Computed values

- RuPtAl2 (P4/mmm): DFT-r2SCAN ρλ along the c-axis 17.98 10⁻¹⁶ Ω m²
- Hf2TaCN2 (I4mm): DFT-r2SCAN ρλ along the c-axis 26.93 10⁻¹⁶ Ω m²
- Y3PdAg2 (P4/mmm), at the lattice parameters of Sc3PdAg2: DFT-r2SCAN ρλ along the c-axis 11.92 10⁻¹⁶ Ω m²
- ScNb2Si (P4/mmm), at the lattice parameters of ScNb2Al: DFT-PBEsol ρλ along the c-axis 14.44 10⁻¹⁶ Ω m²
- MoAl2 (Pmmn): DFT-PBEsol ρλ along the c-axis 76.59 10⁻¹⁶ Ω m²
- MoAu3Zn2 (P4/mmm), on the lattice of MoRh3Zn2: DFT-PBEsol ρλ along the c-axis 13.91 10⁻¹⁶ Ω m²
- Ta3Pd2Zn (P4mm), on the lattice of Zr3Pd2Zn: DFT-r2SCAN ρλ along the c-axis 55.51 10⁻¹⁶ Ω m²
- Zn2Cu3Ge (R-3m): DFT-r2SCAN ρλ along the c-axis 11.40 10⁻¹⁶ Ω m²